First-principles data

Q: What does r²SCAN give for BaFeF₅ [P2₁]?
A: The calculated band gap is 2.6 eV.